Computed values

Calculations on the P_O defect in Br2CoO2Sr2 [I4/mmm] (sublattice concentration 1/10) with LDA yield an electronic density of states near the Fermi level (within about 0.4 eV) of 0.601 states/eV per atom, a spin polarization near the Fermi level of -72.66 %, a total spin magnetic moment of the cell of 12.09 μB and a highest spin moment of any atom of 2.104 μB.